Simulation summary

bond scission in Mo(NH2)(PF3)3* to give Mo(PF3)3* and NH2* on a β-Mo2N(001) slab terminated by Mo and N atoms / harmonic transition-state theory on RPBE//rev-vdW-DF2 / log10 of the forward rate constant in s⁻¹ at 200 °C: 4.6 / log10 of the forward rate constant in s⁻¹ at 300 °C: 6.1 / log10 of the forward rate constant in s⁻¹ at 400 °C: 7.2 / log10 of the reverse rate constant in s⁻¹ at 300 °C, per site at unit coverages: 8.7
CH3OH* → CH3O* + H* on Ru(10-15) with 0.6 p-cymene molecules per nm² preadsorbed, 1.69 nm² cell, cymene: p-cymene / harmonic transition-state theory on RPBE//rev-vdW-DF2 (remark: the search may have missed a lower arrangement of the layer) / log10 of the forward rate constant in s⁻¹ at 200 °C: 7.1 / log10 of the forward rate constant in s⁻¹ at 300 °C: 8.2 / log10 of the forward rate constant in s⁻¹ at 400 °C: 9.0 / log10 of the reverse rate constant in s⁻¹ at 300 °C, per site at unit coverages: -0.2
surface reaction Hf(NH)F4* + H* ⟶ Hf(NH)F3* + HF* on the Hf/N-terminated HfN(100) slab / harmonic transition-state theory on optB88-vdW//rev-vdW-DF2 (remark: the same calculation in rev-vdW-DF2 missed its lab check on barriers; freeing the products takes more than this barrier; only an estimate, as no saddle converged; a reactant or product has no intact minimum) / log10 of the forward rate constant in s⁻¹ at 200 °C, per site at unit coverages: -21.2 / log10 of the forward rate constant in s⁻¹ at 300 °C, per site at unit coverages: -15.2 / log10 of the forward rate constant in s⁻¹ at 400 °C, per site at unit coverages: -10.9
Al(N(CH3)2)Br2* ⟶ AlBr2* + N(CH3)2* over the Al termination of D023-type ZrAl3(110) / harmonic transition-state theory on optB88-vdW//rev-vdW-DF2 (remark: the same calculation in rev-vdW-DF2 missed its lab check on barriers) / log10 of the forward rate constant in s⁻¹ at 200 °C: 5.2 / log10 of the forward rate constant in s⁻¹ at 300 °C: 6.7 / log10 of the forward rate constant in s⁻¹ at 400 °C: 7.7 / log10 of the reverse rate constant in s⁻¹ at 300 °C, per site at unit coverages: 6.5 / reactive sticking coefficient at 300 °C (log10): 0.0
cyclo[CH(CH3)CH2CH2CH2CH2]* → cyclo[C(CH3)CH2CH2CH2CH2]* + H* on Ir(100) / harmonic transition-state theory on rev-vdW-DF2 (remark: this method missed its lab check on barriers) / log10 of the forward rate constant in s⁻¹ at 200 °C: 7.2 / log10 of the forward rate constant in s⁻¹ at 300 °C: 8.1 / log10 of the forward rate constant in s⁻¹ at 400 °C: 8.8 / log10 of the reverse rate constant in s⁻¹ at 300 °C, per site at unit coverages: 5.4 / reactive sticking coefficient at 300 °C (log10): -1.1
reaction Co(Me-amd)2* + H* → Co(Me-amd)* + HMe-amd* on Co/Si-terminated CoSi(100) precovered with 10.2 H per nm², 1.56 nm² cell, HMe-amd: N,N'-dimethylacetamidine, Me-amd: N,N'-dimethylacetamidinate / harmonic transition-state theory on r2SCAN+rVV10//rev-vdW-DF2 (remark: the same calculation in rev-vdW-DF2 missed its lab check on clean surfaces' barriers; the energy of spin polarization is rev-vdW-DF2's; a lower minimum lies just before the saddle; DFT didn't follow the whole path; the slab's lower magnetic state isn't used; may be too fast, as any rise to the separated fragments isn't counted) / log10 of the forward rate constant in s⁻¹ at 200 °C, per site at unit coverages: -0.2 / log10 of the forward rate constant in s⁻¹ at 300 °C, per site at unit coverages: 2.3 / log10 of the forward rate constant in s⁻¹ at 400 °C, per site at unit coverages: 4.0
elementary step CH3CCHC(CH3)O* → CH3CCHCCH3* + O* on the Al/Cu-terminated θ-CuAl2(101) surface / harmonic transition-state theory on r2SCAN+rVV10//rev-vdW-DF2 (remark: the same calculation in rev-vdW-DF2 missed its lab check on barriers; the surface itself rearranges) / log10 of the forward rate constant in s⁻¹ at 200 °C: 5.9 / log10 of the forward rate constant in s⁻¹ at 300 °C: 7.3 / log10 of the forward rate constant in s⁻¹ at 400 °C: 8.3 / log10 of the reverse rate constant in s⁻¹ at 300 °C, per site at unit coverages: -1.5
reaction Mo((CH3)3CN)2Cl2* → Mo((CH3)3CN)Cl2* + (CH3)3CN* on Mo(110) precovered with 2.3 (CH3)3CN per nm², periodic surface cell of 1.75 square nanometres / harmonic transition-state theory on rev-vdW-DF2 (remark: this method missed its lab check on clean surfaces' barriers; it may split as it lands; the barrier may be too high, as the path starts above the reactants' lowest state; may be too fast, as any rise to the separated fragments isn't counted) / log10 of the forward rate constant in s⁻¹ at 200 °C: -3.8 / log10 of the forward rate constant in s⁻¹ at 300 °C: -1.0 / log10 of the forward rate constant in s⁻¹ at 400 °C: 1.0
dissociation of Al(Me-amd)Cl2* to Al(Me-amd)Cl* and Cl* on Al/Ru-terminated RuAl(110), Me-amd: N,N'-dimethylacetamidinate / harmonic transition-state theory on r2SCAN+rVV10//rev-vdW-DF2 (remark: the same calculation in rev-vdW-DF2 missed its lab check on barriers; the slab's lower magnetic state isn't used) / log10 of the forward rate constant in s⁻¹ at 200 °C: 10.5 / log10 of the forward rate constant in s⁻¹ at 300 °C: 10.8 / log10 of the forward rate constant in s⁻¹ at 400 °C: 11.0 / log10 of the reverse rate constant in s⁻¹ at 300 °C, per site at unit coverages: 9.6 / reactive sticking coefficient at 300 °C (log10): 0.0
the reaction HCOOH* → HCO* + OH* on Rh(211) precovered with 1.7 (MeCp) per nm², 1.78 nm² cell / harmonic transition-state theory on RPBE//rev-vdW-DF2 (remark: the layer has a lower arrangement that the search missed) / log10 of the forward rate constant in s⁻¹ at 200 °C: 8.2 / log10 of the forward rate constant in s⁻¹ at 300 °C: 9.1 / log10 of the forward rate constant in s⁻¹ at 400 °C: 9.7
reaction Hf(MeCp)* + H* → Hf* + MeCpH* on Si-terminated HfSi(210) (axes b < c < a), MeCpH: 1-methylcyclopentadiene / harmonic transition-state theory on optB88-vdW//rev-vdW-DF2 (remark: the same calculation in rev-vdW-DF2 missed its lab check on barriers; only an estimate, as no saddle converged) / log10 of the forward rate constant in s⁻¹ at 200 °C, per site at unit coverages: -16.2 / log10 of the forward rate constant in s⁻¹ at 300 °C, per site at unit coverages: -10.9 / log10 of the forward rate constant in s⁻¹ at 400 °C, per site at unit coverages: -7.3 / log10 of the reverse rate constant in s⁻¹ at 300 °C, per site at unit coverages: 9.3
reaction Ni(CH3N(CH3)CH2C(CH3)O)(dmap)* → Ni(dmap)* + CH3N(CH3)CH2C(CH3)O* on Ni-terminated δ-Ni2Si(100) (axes b < a < c), dmap: 1-dimethylamino-2-propoxide / harmonic transition-state theory on rev-vdW-DF2 (remark: this method missed its lab check on barriers) / log10 of the forward rate constant in s⁻¹ at 200 °C: 9.3 / log10 of the forward rate constant in s⁻¹ at 300 °C: 10.1 / log10 of the forward rate constant in s⁻¹ at 400 °C: 10.6 / log10 of the reverse rate constant in s⁻¹ at 300 °C, per site at unit coverages: 4.4
MoOCl4(ads) → MoOCl3(ads) + Cl(ads) on Mo3Si(110) (Si termination, Mo precoverage 17.7 nm⁻²), periodic surface cell of 1.35 square nanometres / harmonic transition-state theory on optB88-vdW//rev-vdW-DF2 (remark: the same calculation in rev-vdW-DF2 missed its lab check on clean surfaces' barriers; an adsorbed state may be short-lived; it may split as it lands; may be too fast, as any rise to the separated fragments isn't counted) / log10 of the forward rate constant in s⁻¹ at 200 °C: 9.8 / log10 of the forward rate constant in s⁻¹ at 300 °C: 10.3 / log10 of the forward rate constant in s⁻¹ at 400 °C: 10.7
the reaction PH3* → PH2* + H* on Al-terminated Ni2Al3(10-11) / harmonic transition-state theory on rev-vdW-DF2 (remark: this method missed its lab check on barriers) / log10 of the forward rate constant in s⁻¹ at 200 °C: 9.3 / log10 of the forward rate constant in s⁻¹ at 300 °C: 9.8 / log10 of the forward rate constant in s⁻¹ at 400 °C: 10.2 / log10 of the reverse rate constant in s⁻¹ at 300 °C, per site at unit coverages: 0.3 / reactive sticking coefficient at 300 °C (log10): -0.1
the reaction Al(CH3)2Cl* → Al(CH3)Cl* + CH3* on Al/Rh-terminated RhAl(110) precovered with 15.8 Al per nm², 1.01 nm² cell / harmonic transition-state theory on optB88-vdW//rev-vdW-DF2 (remark: the same calculation in rev-vdW-DF2 missed its lab check on clean surfaces' barriers; the surface itself rearranges; may be too fast, as any rise to the separated fragments isn't counted) / log10 of the forward rate constant in s⁻¹ at 200 °C: 12.4 / log10 of the forward rate constant in s⁻¹ at 300 °C: 12.4 / log10 of the forward rate constant in s⁻¹ at 400 °C: 12.4 / reactive sticking coefficient at 300 °C (log10): 0.0
MoCl5* → MoCl4* + Cl* on Si-terminated tetragonal MoSi2(112) with 6.5 Cl/nm² preadsorbed, periodic surface cell of 1.24 square nanometres / harmonic transition-state theory on r2SCAN+rVV10//rev-vdW-DF2 (remark: the same calculation in rev-vdW-DF2 missed its lab check on clean surfaces' barriers; the surface itself rearranges; the layer rearranges into a higher form than its reference, and a lower one may exist; an adsorbed state may be short-lived; the barrier may be far too high, as the path may not begin at the reactant's lowest pose; the saddle has no imaginary mode on a rigid slab; may include a further rebuilding of the surface; the saddle is mainly another motion than the bond's breaking; may be too fast, as any rise to the separated fragments isn't counted; further bonds break past the saddle) / log10 of the forward rate constant in s⁻¹ at 200 °C: -11.4 / log10 of the forward rate constant in s⁻¹ at 300 °C: -7.7 / log10 of the forward rate constant in s⁻¹ at 400 °C: -5.1